Calculated properties

Task: estimate the r²SCAN result for an O atom (bonded to 4 In; 2.91 Å from the defect) at an O vacancy (charge +2; the missing O was bonded to 2 In and 2 Zn; nearest metals In at 2.0 Å, Zn at 2.5 Å, In at 2.6 Å, Zn at 3.1 Å and Zn at 3.3 Å) in InGaZnO₄ in a low-density amorphous state at 5.53 g/cm³ (remark: not checked against measurements; a learned potential made the glass; includes a lasting rearrangement of the glass; without the cell's charged background, about 0.2 eV higher per unit of positive charge; with the core hole its sign may differ).
Answer: initial-state O 1s binding energy relative to the average for oxygen in the defect-free film -0.16 eV and initial-state oxygen 1s core-electron binding energy minus that of the same atom without the defect 0.29 eV